PBEsol (partly with r²SCAN force constants) + T-matrix and Boltzmann transport predicts that lithium incorporated on the silicon sublattice (Li_{Si}) in 4H-carborundum (space group P63mc) (4H polytype, quasi-cubic (k) Si site, neutral, 3 unpaired electrons, 1e20 defects/cm³, averaged over directions) (remark: the same calculation in r2SCAN missed its lab check; leaves out scattering by the defect's spin or reorientation; the change in the bonds probably reaches beyond the atoms calculated; from a small supercell, whose images affect the defect strongly) has a lattice thermal conductivity κ_L at 300 K in the mass-only approximation for defect scattering of 354 W m⁻¹ K⁻¹ and a lattice thermal conductivity at 300 K with defect scattering from force-constant changes only of 161 W m⁻¹ K⁻¹.